Simulation summary

* tetragonal Sr3La2Sb4 (space group P41212, no. 92): r2SCAN volume per atom 35.2 Å³/atom
* cubic SrRuO3 (space group Pm-3m): r2SCAN mass of O2 liberated in step 1 per unit mass of starting material 3.4 %
* orthorhombic RuIrSe4 (space group Pnma, no. 62): r2SCAN volume per atom 19.1 Å³/atom
* monoclinic ZrRu2O6 (space group P21/c, no. 14): r2SCAN volume per atom 10.9 Å³/atom
* tetragonal BaCu2O2 (space group I41/amd, no. 141): r2SCANh calculated band gap 2.34 eV
* orthorhombic NbMoMn3P5 (space group Pmc21, no. 26): r2SCAN+rVV10 volume per atom 14.5 Å³/atom
* MnGeSi2N5 (space group P-1): r2SCAN ρ 4.20 g/cm³, energy relative to competing phases 41 meV/atom, atomization energy per atom 5.29 eV atom⁻¹
* trigonal La3O4 (space group P-3m1, no. 164): r2SCAN volume per atom 18.4 Å³/atom
* Sr3WP4 (space group C2/m): r2SCAN magnetic moment per atom 0.00 μ_B/atom
* trigonal Ti6NH (space group P-31c, no. 163): r2SCAN+DMFT at 600 K with a fixed double counting, paramagnetic band gap of the paramagnetic state from DMFT 0.0 eV, correlation-induced mass enhancement calculated with DMFT 1.18, DMFT-calculated electronic heat capacity coefficient per f.u. 15.6 mJ/(mol K²), max. local √⟨m_z²⟩ (DMFT) 1.60 Bohr magnetons, largest long-lived local moment of the paramagnet along a single axis from dynamical mean-field theory 0.11 Bohr magnetons
* triclinic NaNiMn12Fe3W6O36 (space group P1, no. 1): r2SCAN+U ρ 6.34 g/cm³, energy relative to competing phases 71 meV/atom
* orthorhombic BVO (space group Ama2, no. 40): G0W0 with spin-orbit coupling calculated band gap 3.66 eV
* tetragonal Cu3Ga2Sb3 (space group P4/mmm, no. 123): r2SCAN+rVV10 enthalpy of formation 0.14 eV atom⁻¹
* monoclinic cobalt monosilicide (space group P21/c, no. 14), (100) face, spin-unpolarized: r2SCAN E_surf 2.11 J/m²
* rhombohedral LaV2Cu2 (space group R-3m, no. 166): r2SCAN (remark: the magnetic order is undecided) maximum local magnetic moment 1.67 Bohr magnetons, magnetization 0.06 T, abs(P(EF)) 0.00 %
* trigonal BaCu2S2 (space group P-3m1, no. 164): DD-r2SCANH with spin-orbit coupling Eg^dir − Eg (DD-r2SCANH) 0.23 eV